Calculations on Ge replacing Si complexed with an O-site vacancy in α-quartz SiO2 (charge -1, spin 1/2, about C1 symmetry, nucleus: O with 2 Si at 1.60 to 1.64 Å, 3.71 Å from the atom with the most spin) with r2SCAN on HSE06 geometries (remark: a lower, rearranged state exists) yield a ¹⁷O NQCC of -4.45 MHz and a N↑ − N↓ in the atom's Voronoi cell of 0.065 electrons.
Calculations on Ru replacing Hf in monoclinic HfO2 (space group #14) (charge +2, spin 1, about C1 symmetry, nucleus: O with 1 Ru at 1.91 Å and 2 Hf at 2.19 Å, 1.91 Å from the atom with the most spin) with r2SCAN on HSE06 geometries yield a ¹⁷O NQCC of -6.14 MHz and a N↑ − N↓ in the atom's Voronoi cell of 0.218 electrons.
With r2SCAN on HSE06 geometries, we obtain for a N interstitial in α-Al2O3 (charge +1, spin 1, about C1 symmetry, nucleus: O with 1 N at 1.26 Å and 2 Al at 1.86 to 2.16 Å, 1.26 Å from the atom with the most spin) (remark: a lower, rearranged state exists; the ground state is unsure) a ¹⁷O NQCC of -6.62 MHz and a N↑ − N↓ in the atom's Voronoi cell of 0.542 electrons.
With r2SCAN on HSE06 geometries, we obtain for Hf replacing In complexed with an O interstitial in InGaZnO4 (space group #10) (Ga and Zn ordered in rows, charge +2, spin 1/2, on the In site with 6 O at a mean 2.19 Å, about Cs symmetry, nucleus: O with 1 O at 1.32 Å and 2 In at 2.26 to 2.27 Å, part of the defect, 1.32 Å from the atom with the most spin) a ¹⁷O NQCC of 15.0 MHz and a N↑ − N↓ in the atom's Voronoi cell of 0.366 electrons.